| Formula | Symmetry | Method | Bulk modulus B [GPa] |
|---|---|---|---|
| Ba2AlBiO6 | Fm-3m | MACE-MPA-0 (machine-learned potential) | 122 |